W self-diffusion along the Σ11 (332)[1-10] symmetric tilt grain boundary in bcc W was studied in RPBE (remark: the same calculation in r2SCAN missed its lab check), where its W vacancy migration energy along [1-10] equals 1.31 eV, its W vacancy migration energy along [11-3] equals 1.19 eV, its diffusion barrier of the W self-interstitial along [1-10] equals 0.95 eV and its diffusion barrier of the W self-interstitial along [11-3] equals 0.62 eV.